DFT results

With r2SCAN on HSE06 geometries, we obtain for interstitial B in 4H-SiC [P63mc] (4H polytype, charge +2, spin 1/2, about C3v symmetry, nucleus: Si with 4 C at 1.87 to 1.94 Å, 2.46 Å from the atom with the most spin, mean of 3 alike) a net spin within the atom's Voronoi cell of 0.040 electrons.
With HSE06, we obtain for vanadium at a substitutional site in diamond cubic Si [Fd-3m] (charge -1, spin 1, about Td symmetry, nucleus: Si with 4 Si at 2.34 to 2.36 Å, 3.88 Å from the atom with the most spin, mean of 12 alike) a net spin within the atom's Voronoi cell of 0.002 electrons, a site-projected net spin of s character (PAW sphere) of 0.002 electrons, a p-orbital spin population in the atom's PAW sphere of 0.002 electrons and a d-orbital spin population in the atom's PAW sphere of -0.001 electrons.
Calculations on a F–Al defect pair (F_O–Al_Hf) in m-HfO2 (charge +1, spin 1/2, on the O site with 3 Hf at a mean 2.08 Å, about C1 symmetry, nucleus: Hf with 7 O at 2.02 to 2.28 Å, 2.12 Å from the atom with the most spin) with r2SCAN on HSE06 geometries (remark: a lower, rearranged state exists) yield a net spin within the atom's Voronoi cell of -0.013 electrons.
With r2SCAN on HSE06 geometries, we obtain for a Be-for-Si substitution (Be_Si) in α-quartz SiO2 (charge -1, spin 1/2, about C1 symmetry, nucleus: Si with 4 O at 1.61 to 1.62 Å, 4.25 Å from the atom with the most spin) a net spin within the atom's Voronoi cell of 0.001 electrons.
Calculations on interstitial O next to interstitial O in beta-Si3N4 [P63/m] (charge -1, spin 1/2, about C1 symmetry, nucleus: Si with 4 N at 1.72 to 1.75 Å, 2.65 Å from the atom with the most spin) with DD-PBE0 on HSE06 geometries yield a net spin within the atom's Voronoi cell of 0.017 electrons.
Calculations on a Hf vacancy defect (v_Hf) in HfSiO4 [I4_1/amd] (charge +1, spin 1/2, about C1 symmetry, nucleus: Hf with 8 O at 2.09 to 2.28 Å, 4.56 Å from the atom with the most spin) with HSE06 (remark: the state is in doubt) yield a net spin within the atom's Voronoi cell of 0.000 electrons.